Simulation summary

| formula | space group | case | functional | remark | result |
|---|---|---|---|---|---|
| a free-standing (-111) film of 8 cation layers cut from monoclinic (P21/c) Hf0.5Zr0.5O2 | - | Hf and Zr in alternate planes, with 4 H2O taken up on each face per 44 Å² cell | PBEsol on r²SCAN+rVV10 geometries | the same calculation in r2SCAN+rVV10 missed its lab check | γ_surf (mean of both faces, relative to the crystal and free H2O at 0 K) -0.52 J/m²; reaction energy per H2O taken up by the bare film (negative if exothermic) -1.125 eV |
| M-phase (P21/c) ZrO2 (010) film with 8 layers of metal ions and vacuum on both sides | - | uncovered surfaces | HSE06 on r²SCAN+rVV10 geometries | not checked against measurements | γ_surf (mean of both faces) 1.32 J/m²; relative energy with the bulk monoclinic (P21/c) phase set to zero 275.7 meV per cation; absolute difference in E_vac between the top and bottom surfaces 0.00 eV |
| M-phase (P21/c) HfO2 (110) film with 8 layers of metal ions and vacuum on both sides | - | 5 H2O adsorbed on each surface per 38 Å² cell | r²SCAN+rVV10 | this method missed its lab check | γ_surf (mean of both faces, relative to the crystal and free H2O at 0 K) -0.91 J/m²; reaction energy per H2O taken up by the bare film (negative if exothermic) -1.329 eV |
| TaSi2 | P6422 | (10-11) surface, outer planes as cut: Si/Si/Si/Si at depths of 0.0/0.6/0.7/1.3 Å | r²SCAN+rVV10//rev-vdW-DF2 | not checked against measurements | γ_surf (at mid-range chemical potentials) 2.44 J/m² |